First-principles data

| Compound | Symmetry | Functional | Remark | Effective mass of electrons [m₀] | experimental value |
|---|---|---|---|---|---|
| In3Ga2As5 | C2 | mBEEF | doubtful: the gap is so narrow that the bands may be inverted | 0.02 | Ga0.4In0.6As (alloy, F-43m): electron mass 0.038 m_e (300 K, n-type, n = 1e18 to 1e19 cm-3, infrared reflectivity) |
| Rb2ZrCl2I4 | #12 | r2SCAN+rVV10 | doubtful | 1.48 | - |
| MgCd3SeTe3 | #6 | DFT-HSE06 | - | 0.13 | - |
| GaAl4As4Sb | #8 | DFT-HSE06 | - | 0.12 | - |
| ScSiSe3 | #148 | rVV10 | - | 0.96 | - |
| Sc2Zr2O7 | #12 | HLE17 | doubtful | 2.51 | - |
| CdAlCl4 | #2 | r2SCAN+D3(BJ) | - | 0.79 | - |
| Y2C3N6 | #12 | DFT-PBEsol | - | 0.78 | - |